Calculated properties

germanium-silicon bond oxidation by an aqueous etchant of H2O2 plus HF in the Ge(OH)3-SiH3 cluster used to model SiGe, multi-step oxidation pathway, 3 extra explicit waters, 1 mol L⁻¹ pre-associated etchant by ωB97M-V/SMD//B3LYP-D4 (remark: this method missed its lab check) -> electronic energy of the reactant complex relative to the separated reactants -39.6 kJ/mol, electronic energy of the first transition state relative to the separated reactants (Si-F forms and 2 H transfers) -5.8 kJ/mol, electronic energy of the first intermediate relative to the separated reactants (with the bond whole) -44.4 kJ/mol, electronic energy of the second intermediate relative to the separated reactants (with the bond broken and nothing in its place) -62.6 kJ/mol, electronic energy of the third transition state relative to the separated reactants (2 H transfers) -59.0 kJ/mol, electronic energy of the third intermediate relative to the separated reactants (with the bond broken and nothing in its place) -97.6 kJ/mol
amorphous oxide of In and Zn in the atomic ratio 1:1, O atom (bonded to 3 In; 3.54 Å from the defect) at an O vacancy with one H 2.0 Å away (charge -1; as H on metal; the missing O was bonded to 3 In and 1 Zn; the metals nearest to the vacant site are Zn at 1.5 Å, In at 2.0 Å, In at 2.3 Å, In at 2.8 Å and In at 3.0 Å) by r²SCAN (remark: such values missed their lab check; a learned potential made the glass; it may ionize in a larger cell; metals trap two of the electrons, and in HSE06 such forms are almost never as stable as charge +1) -> quadrupole coupling C_Q of ¹⁷O 4.55 MHz, field-gradient asymmetry η 0.32
SiH2(NEt2)2 adsorbed on bare hexagonal La2O3(0001), adsorbed without dissociation, 0.62/nm² by HSE06-D3//r2SCAN+rVV10 (remark: not checked against measurements) -> adsorption energy (negative if bound) -2.48 eV
sapphire (aluminum oxide), Cl_O-C_Al associate, charge +1, spin 1/2, about C1 symmetry, nucleus: Al with 6 O at 1.81 to 2.04 Å, 3.03 Å from the atom with the most spin by HSE -> quadrupole coupling eQVzz/h of ²⁷Al 3.78 MHz, field-gradient asymmetry η 0.25, net spin on the atom (in its Voronoi cell) 0.007 electrons, net s spin on the atom (in its PAW sphere) 0.002 electrons, net p spin on the atom (in its PAW sphere) 0.003 electrons, net d spin on the atom (in its PAW sphere) 0.001 electrons
SiH2Cl2 adsorbed on Si-terminated NbSi2(10-12) precovered with 6.5 Br per nm², 1.53 nm² of surface per periodic cell by RPBE//rev-vdW-DF2 (remark: the same calculation in rev-vdW-DF2 missed its lab check on clean surfaces; the surface itself rearranges; an adsorbed state may be short-lived; it binds differently on the clean surface) -> change in adsorption energy from the clean surface (positive if weaker) 0.26 eV
isolated Hf adatom at the B-type step (triangular microfacet) on Ag(111) by r2SCAN+rVV10 (remark: the adatom is metastable, as it's lower once it enters or rearranges the surface) -> energy at the step's foot relative to the terrace -1.023 eV
AlN(0001) with three F for every four top Al atoms and adsorbed OH, adsorbed without dissociation, 1.00/nm² by RPBE-D3//r2SCAN+rVV10 (remark: not checked against measurements; the slab has an unscreened polarization field; a bond of the surface opens) -> adsorption energy (negative if bound) -2.09 eV
rhodium metal in Fm-3m, #225, randomly placed Ge atoms on Rh sites, defect-to-lattice-site ratio 12.0:100 by GGA-PBEsol -> shortest distance from Ge to the nearest Ge 2.75 Å, shortest distance from Ge to the nearest Rh 2.49 Å, shortest distance from Rh to the nearest Rh 2.58 Å
ferrite (iron), Y_Fe by RPBE (remark: this method missed its lab check) -> relaxation volume 15.8 Å³, slope of the formation energy with tensile biaxial strain in the (110) plane -194 meV/%, slope of the formation energy with tensile strain under uniaxial stress along [100] -52 meV/%
a-HfO2 (6.7 F/nm²), F atom (bonded to 2 Hf of the surface) of reacted XeF2 (split into Xe (with no bond to the surface) and 2 × F (on Hf)), coverage 0.84 × 10¹⁴ cm⁻² by r2SCAN on r2SCAN+rVV10 geometries (remark: one small patch, and a learned potential made the glass; the surface is metastable, as it has a lower form; other products may be lower) -> Bader charge of F (ground state) -0.76 e, Bader charge of F (with the core hole, counting its charge) -0.01 e, adsorbate's gain of Bader electrons with the core hole (which overstates the charge transfer) 0.23
Ga dangling bond with N_3 back-bonding and an added S, near the SiO2/GaN interface on the polar faces, 0.7 Å deep in GaN, interface 1, Ga-face (0001) GaN/SiO2 by HSE (remark: one site in one model; a lower structure may be missing; the passivant also bonds to other atoms; this method missed its lab check) -> transition level above valence band of GaN (+1/-1) 1.93 eV
the reaction SiCl3F* → SiCl2F* + Cl* on Ni/Si-terminated NiSi(010) (axes b < a < c) by r2SCAN+rVV10//rev-vdW-DF2 (remark: the same calculation in rev-vdW-DF2 missed its lab check) -> activation barrier from the adsorbed reactant 0.62 eV, energy of the transition state relative to the gas-phase reactant 0.18 eV
inward diffusion of O at the W(110) surface, the most weakly bound atom of an adsorbed layer of 10.5 O atoms/nm² (6 per cell), with the others left on the surface, from its most stable site on the surface to that up to 2.15 Å deep by RPBE on rescaled rev-vdW-DF2 geometries (remark: not checked against measurements; the saddle leads to a state with another adatom moved) -> overall barrier (without zero-point energy) 3.82 eV
the reaction Ru(Me-amd)2(CO)2* → Ru(Me-amd)(CO)2* + Me-amd* on Ru(0001) precovered with 7.5 O per nm², 1.59 nm² cell, Me-amd: N,N'-dimethylacetamidinate by harmonic transition-state theory on r2SCAN+rVV10//rev-vdW-DF2 (remark: the same calculation in rev-vdW-DF2 missed its lab check on clean surfaces' barriers; the barrier may be far too high, as the path may not begin at the reactant's lowest pose; may be too fast, as any rise to the separated fragments isn't counted) -> log10 of the forward rate constant in s⁻¹ (200 °C) -4.3, log10 of the forward rate constant in s⁻¹ (300 °C) -0.9, log10 of the forward rate constant in s⁻¹ (400 °C) 1.5, log10 of the reaction probability per collision from the gas (300 °C, if the layer doesn't block it) 0.0
entrance-channel complex of the gas-phase AlH2Cl + BH3 → AlH3 + BH2Cl exchange reaction, spin singlet by PBE0-D3(BJ)//ωB97X-D3(BJ) (remark: not checked against measurements) -> enthalpy at 298 K relative to the separated reactants -176.2 kJ/mol
(110) face of In0.5Ga0.5As with no preadsorbed species, etch step NF3(g) → F (on 1 In) + NF2 (on 1 As) (NF3 breaking its N-F bond), computational cell spanning 1.46 nm² in the surface plane by transition-state theory on rev-vdW-DF2//r2SCAN+rVV10 (remark: not checked against measurements; the alloy is an ordered stand-in) -> log10 of the rate of crossing the barrier in s⁻¹ (from the gas at 1 Torr, per free site, 25 °C) 3.8, log10 of the rate of crossing the barrier in s⁻¹ (from the gas at 1 Torr, per free site, 250 °C) 3.3, log10 of the rate of crossing the barrier in s⁻¹ (from the gas at 1 Torr, per free site, 600 °C) 3.3
F-covered bixbyite In2O3(111) with 3.4 F atoms per nm², ligand transfer F* + AlH(CH3)2 → H* + AlF(CH3)2, which hands H to a top In atom (originally bonded to 3 O and 3 F), simulation cell with a 1.78 nm² cross-section parallel to the surface by r2SCAN+rVV10 (remark: not checked against measurements; the reagent may bind far more strongly at the surface's O) -> adsorption energy before reaction (negative if bound) -2.48 eV
B1-phase GaN with Be occupying 4.17% and Ti occupying 4.17% of cation sites, 0 GPa, Ga44Be2Ti2N48 quasirandom supercell, single configuration by r2SCAN+rVV10 -> effective coordination number of N 5.7, mean bond length of N 2.081 Å
zircon (ZrSiO4), P_Si, charge 0, spin 1/2, about Cs symmetry, nucleus: P with 4 O at 1.52 to 1.55 Å, part of the defect, 3.69 Å from the atom with the most spin by HSE (remark: this charge is never the stable one; the isotropic part lacks core polarization) -> principal ³¹P hyperfine value (smallest in size) -0.01 MHz, principal ³¹P hyperfine value (middle in size) -1.52 MHz, principal ³¹P hyperfine value (largest in size) 7.56 MHz
trimolybdenum silicide in Pm-3n, #223, Ge diffusion via vacancies, on the Mo sublattice, in a pair with one Mo vacancy by optB86b-vdW on r2SCAN geometries (remark: not checked against measurements) -> solute-vacancy binding energy (positive if they attract) 0.60 eV
InF3(01-12), reaction In* + 3 F* + 3 Hacnac(g) → In vacancy + In(acnac)3(g) + 3 HF(g) (acnac = 4-iminopent-2-en-2-olate) at a top In atom (originally bonded to 6 F), 1.17 nm² cell by ωB97M-V//r2SCAN+rVV10 (remark: r2SCAN+rVV10 missed its lab check on which materials etch) -> overall reaction energy per atom removed 3.59 eV
magnesia, Sc_Mg, total spin moment of 0 μB in the +1 charge state and 1 μB in the 0 charge state by DD-r2SCAN -> transition level above valence band (+1/0) 7.32 eV, transition level below conduction band (+1/0) 1.30 eV
hydroxylated (001) surface of anatase TiO2, bearing 4.7 terminal OH groups per square nanometre, reaction O-Ti(OiPr)3* → O-TiH(OiPr)2* + Me2C=O (β-hydride elimination; following O-H* + Ti(OiPr)4 → O-Ti(OiPr)3* + iPrOH; the grafted Ti is bonded to one O and one OH of the surface), cell cross-section 1.28 nm² parallel to the surface by rev-vdW-DF2//r2SCAN+rVV10 (remark: not checked against measurements; the saddle may be that of another motion) -> activation barrier 2.18 eV, reverse barrier (from the adsorbed products) 0.24 eV
AlInS2Se monolayer (α-In2Se3 type, S-Al-Se-In-S bottom to top), fixed-cell uniform reversal beginning at 4-fold metal down, 6-fold up, s measured as path length over all atoms, polar form with bottom 4-fold metal by r2SCAN+rVV10 (remark: not checked against measurements) -> energy relative to the start at s = 0.36 Å 9.5 meV per 5-atom cell, energy relative to the start at s = 0.72 Å 32.1 meV per 5-atom cell, energy relative to the start at s = 1.09 Å 59.3 meV per 5-atom cell, energy relative to the start at s = 1.45 Å 81.9 meV per 5-atom cell, energy relative to the start at s = 1.81 Å 92.9 meV per 5-atom cell, energy relative to the start at s = 2.19 Å 94.3 meV per 5-atom cell
amorphous indium gallium zinc oxide with an atomic ratio of In:Ga:Zn = 1:3:6, Ga atom (bonded to 5 O at 1.83 to 2.20 Å), undefected host, quenched structure no. 5 by r2SCAN with semicore states (remark: such values missed their lab check; a learned potential made the glass) -> quadrupole coupling C_Q of ⁷¹Ga 29.7 MHz
Si on the Ni site at the metastable NiAl(110)‖N-terminated wurtzite AlN(000-1) coincidence interface, one solute per 0.93 nm² of interface, lattice-matched at 8:11 surface cells with a 12.4° twist, mismatch strain of 3.7% and -2.7% taken up by AlN by r²SCAN (remark: this method missed its lab check; an idealized interface, with no sites tried inside the AlN; the clean interface may be only metastable; the conductor would break within itself first; the fracture surfaces are metastable; includes a transfer of charge that parted faces wouldn't have) -> Rice-Wang change in the work of separation per solute atom (negative if embrittling) (solute on the AlN fracture surface) -3.38 eV, change in the work of separation per area (solute on the AlN fracture surface) -0.58 J/m²
fivefold site on the (01-12) surface of FeF3, reaction Fe(acac)2* + F* → Fe vacancy + FeF(acac)2(g) at a top Fe atom (originally bonded to 5 F), simulation cell with a 1.33 nm² cross-section parallel to the surface by RPBE//r2SCAN+rVV10 (remark: not checked against measurements; a state may be metastable; crowded by its periodic images) -> desorption energy of the etch product -0.05 eV
otherwise H-covered Si(110), reaction GeCl3* + H* → GeCl2* + HCl(g) (elimination from an adsorbed fragment; the group's Cl leaves with the other site's H, and its Ge atom bonds to that site) at two bonded surface atoms (Ge-GeCl3 and Ge-H), 1.25 nm² cell by transition-state theory on rev-vdW-DF2//r2SCAN+rVV10 (remark: not checked against measurements; the saddle may be that of another motion) -> log10 of the rate constant of crossing the barrier in s⁻¹ (400 °C) 2.1, log10 of the rate constant of crossing the barrier in s⁻¹ (600 °C) 5.0, log10 of the rate constant of crossing the barrier in s⁻¹ (800 °C) 6.8, log10 of the rate constant of crossing the barrier in s⁻¹ (1000 °C) 8.0
fluorinated (-111) surface of monoclinic ZrO2 with 18.0 F atoms per nm², reaction Zr* + 4 F* + 3 Sn(acac)2(g) → Zr vacancy + ZrF(acac)3(g) + 3 SnF(acac)(g) at a top Zr atom (originally bonded to 6 F; already out on the surface, 6.4 Å from its lattice site), for a reconstructed variant of the surface, lateral cell area 1.33 nm² by r2SCAN+rVV10 (remark: this method missed its lab check on which materials etch; the surface has many rebuilt forms, and lower ones may exist; the surface is metastable, as it has a lower form) -> overall reaction energy per atom removed 1.64 eV
amorphous oxide of Ga and Zn in the atomic ratio 2:1, O atom (of a hydroxyl; neighbours Ga at 1.93 Å (which has 4 O), Ga at 2.15 Å (6 O); H at 0.966 Å; 0.97 Å from the defect) at interstitial H (charge -1; as a hydroxyl; nearest metals Ga at 2.5 Å, Ga at 2.7 Å, Ga at 3.1 Å, Ga at 3.3 Å and Ga at 3.3 Å) by HSE06 on r2SCAN geometries (remark: such values missed their lab check; a learned potential made the glass; metals trap two of the electrons; includes a lasting rearrangement of the glass; the sign means little, as η is near 1) -> quadrupole coupling C_Q of ¹⁷O -6.83 MHz, field-gradient asymmetry η 0.90
nickel disilicide in Fm-3m, #225, Fe_Si by RPBE on r2SCAN geometries (remark: not checked against measurements) -> solution energy (against bulk Fe and bulk Si) 0.22 eV
(111) surface of germanium with every outermost atom terminated by a single hydrogen atom, etch step (*Ge)SiH2F + HCl(g) → *GeH + SiH2ClF(g) (HCl breaking the last Si-Ge back bond), computational cell spanning 1.25 nm² in the surface plane by rev-vdW-DF2//r2SCAN+rVV10 (remark: not checked against measurements) -> adsorption energy before reaction (negative if bound) -0.21 eV, reaction energy (from the separated reactants to the separated products) -0.58 eV, reaction energy (from the separated reactants to the adsorbed products, before desorption) -0.78 eV, desorption energy of the gaseous product 0.20 eV